compound & space group & case & functional & remark & result \\
\hline
rhombohedral Cu1 F6 Ni1 & R-3 & - & r2SCAN+U+rVV10 & - & calculated band gap 1.60 eV \\
alpha-Ga4GeO8 & C2/m & - & HSE & - & calculated smallest direct gap 4.27 eV \\
hexagonal Be1 La2 O2 Si1 & P6₃/mmc & - & r²SCAN & with most of the surface rearranged & average surface energy of the equilibrium crystal shape 0.98 J m⁻²; equilibrium morphology flatness 1.31; crystal elongation from the Wulff construction 1; particle sphericity from the Wulff construction 0.93; ΔE_f (5 nm particle) -2.111 eV atom⁻¹ \\
LiCuSiS3 & C2221 & - & HSE & - & total magnetic moment per atom 0.00 Bohr magnetons per atom \\
rhombohedral Hf7 N14 Na1 Sc6 & R-3 & - & r²SCAN & - & total magnetic moment per atom 0.00 Bohr magnetons per atom \\
monoclinic Ca1 Hf1 Se6 Y2 & C2/m & - & r2SCAN+rVV10 & - & total magnetic moment per atom 0.00 Bohr magnetons per atom \\
needle-like SrHfSe3 & Pnma & - & HSE & - & calculated smallest direct gap 0.89 eV; calculated SOC-corrected band gap 0.82 eV \\
orthorhombic cesium magnesium phosphate & Pnma & (101) facet & r²SCAN & - & ionization energy 4.93 eV \\
trigonal Al1 As2 Ga1 O8 & P-31m & - & r2SCAN+rVV10 & - & formation energy from the elements -1.92 eV atom⁻¹ \\
monoclinic Cd7 Mg16 S16 Se8 Sn1 & Pm & - & HSEsol & - & calculated band gap 1.89 eV \\
triclinic Al1 B6 Gd1 Na1 O18 Sr4 Y1 & P1 & - & r2SCAN0 & the magnetic order is undecided & maximum local magnetic moment 6.93 μ_B; magnetization 0.22 T; energy advantage of parallel spin alignment over the best alternative arrangement 0.0 meV per magnetic atom \\
hexagonal C3 In1 Ta4 & P6₃/mmc & - & r²SCAN & - & formation energy from the elements -0.61 eV atom⁻¹ \\